Computed values

When a (110)-oriented surface of Cu1 Fe1 Mg1 Mo1 [P4mm] (3.7 Å slab) is calculated with DFT (PBEsol), the γ_surf is 1.61 J/m^2.
We ran vdW-DF on a (001)-oriented surface of Co1 Fe1 Ni1 [P2/m] (12.2 Å slab) (remark: doubtful: it includes the strain energy of another functional's geometry) and found that its γ_surf is 2.40 J/m^2.